DFT results

Cu3SbS4 [Pmn2_1], iron at the copper position (Fe(Cu)) (site 1 of 2), 1-in-12 replacement / HSE / density of electronic states g(E) within roughly 0.4 eV on either side of the Fermi level 0.241 states/eV per atom / near-E_F spin polarization 23.82 % / cell spin magnetic moment 3.136 Bohr magnetons / maximum atom-resolved spin moment 3.503 Bohr magnetons
YTe2 [P4/nmm], neutral tellurium vacancy (V(Te)) (5-fold site), calculated in a cell of 24 atoms / r²SCAN+rVV10 / density of electronic states g(E) within roughly 0.4 eV on either side of the Fermi level 0.333 states/eV per atom